Calculated properties

MGGAC gives an atomically thin sheet of Se$_8$SnTi$_2$Zr (C2/m) (1 monolayer) an electron work function of 6.2 eV.
HISS predicts that the (010) facet of GaInSe$_3$ (Cc) (t$_{film}$ = 6.0 Å) has an electron affinity (EA) of 4.1 eV.
vdW-DF3-opt1 predicts that the (010) surface of Pt2Au2Cu3 (P-1) (10.7 Å film) (remark: doubtful: it includes the strain energy of another functional's geometry) has a surface energy σ of 1.6 J m⁻².
r2SCAN+SOC gives Au$_4$HfSc (C2/m) a DOS within ~0.2 eV of E$_F$ of 0.173 states/eV per atom.
HSE06+D3 predicts that As$_5$BiSb$_2$Se$_4$Te$_8$ (Pm) has a calculated E$_{gap}$ of 0.5 eV.
DFT-PBEsol gives the (010) facet of S$_3$TiV (P2$_1$/m) (t$_{film}$ = 9.7 Å) a DOS within ~0.2 eV of E$_F$ of 0.622 states/eV per atom.
r2SCAN+rVV10 gives the (101) surface of Ta2Nb2Mn (I4/mmm) (12.4 Å film) a surface energy σ of 3.2 J m⁻².
DFT-PBEsol predicts that Li substituting for Cu in Ru2NiCu (P4/mmm) (1 in 9) has a DOS within ~0.4 eV of E$_F$ of 1.234 states/eV per atom.
DFT-HSE06 predicts that a (100) thin film of CaPRu (roughly 12 angstroms thick, using the ordered phase's crystallographic axes, outermost calcium atoms replaced by lanthanum) has a calculated E$_{gap}$ of 0.0 eV.
B3PW91 gives BaCl$_2$EuH$_2$ (Imma) (remark: doubtful) a calculated E$_{gap}$ of 2.4 eV.
HSE12s predicts that the (10-10) facet of AgAu$_2$SrZn$_2$ (P-3m1) (t$_{film}$ = 15.4 Å) (remark: doubtful: it includes the strain energy of another functional's geometry) has a surface energy σ of 0.9 J m⁻².
DFT-r2SCAN predicts that lead replacing copper (Pb$_\text{Cu}$) in copper germanium sulfide (Imm2) (site fraction 1/10) has an energy of substitution of 1.2 eV.
DFT-r2SCAN gives bismuth replacing silicon (Bi$_\text{Si}$) in BaO$_8$Si$_2$Te (C2/m) (site fraction 1/6) a net spin magnetisation per cell of 1 μ_B and a largest on-site spin moment of 0.565 μ_B.
optB88-vdW predicts that the (100) facet of AuCl$_6$Cs$_2$Cu (I4/mmm) (t$_{film}$ = 14.2 Å) (remark: doubtful: it includes the strain energy of another functional's geometry) has a surface energy σ of 0.3 J m⁻².
DFT-HSE06 gives the (11-20) facet of CdS$_2$Sn (P6$_3$mc) (t$_{film}$ = 6.0 Å) an average nearest-neighbor distance of 2.525 Å, an extent of the slab's atomic coordinates along the surface normal of 4.560 Å and a minimum interatomic distance of 2.460 Å.
optB88-vdW gives the (110) facet of In$_2$Te (C2/m) (t$_{film}$ = 12.4 Å) a DOS within ~0.2 eV of E$_F$ of 0.363 states/eV per atom.